Task: estimate the rev-vdW-DF2 result for solid Sn4(C5H2F6O4)2 (C5H2F6O4 has SMILES [O-]C([O-])(CC([O-])([O-])C(F)(F)F)C(F)(F)F) (molecular crystal, space group I41/a, 2 formula units per primitive cell).
Answer: mean bond length ⟨d(Sn–O)⟩ 2.194 Å, shortest intermolecular fluorine–fluorine contact distance 2.84 Å, shortest intermolecular d(F···H) 2.63 Å, shortest intermolecular carbon–carbon contact distance 3.72 Å and shortest intermolecular d(Sn···F) 3.03 Å